According to transition-state theory on r2SCAN+rVV10 with PBEsol's prefactor, an individual cobalt adatom on a two-monolayer pseudomorphic rhodium film on Ru(0001) (remark: not checked against measurements; the program warned about an electronic state; the slab's magnetism may be an artefact; the added element's arrangement is assumed) has a jump rate per path along the easiest diffusion direction at 25 °C of 4.1e+09 s⁻¹, a jump rate per path along the easiest diffusion direction at 100 °C of 1.6e+10 s⁻¹ and a jump rate per path along the easiest diffusion direction at 250 °C of 7.5e+10 s⁻¹.